First-principles data

| Formula | System | Theory | Remark | Bader charge of W (ground state) [e] | Bader charge of W (with the core hole, counting its charge) [e] | Range of the initial-state W 4f7/2 shifts over the like atoms (highest less lowest) [eV] |
|---|---|---|---|---|---|---|
| pristine W(110) | surface W atom (bonded to 10 W, and to Hf and I of the adsorbate; level with the adsorbate-free surface's top heavy atom; one of 4 alike) beside intact adsorbed HfI4, adsorbed at an areal density of 0.88/nm² | r2SCAN on r2SCAN+rVV10 geometries | partly dissociated, with a bond stretched by over 18% | -0.10 | -0.70 | 0.25 |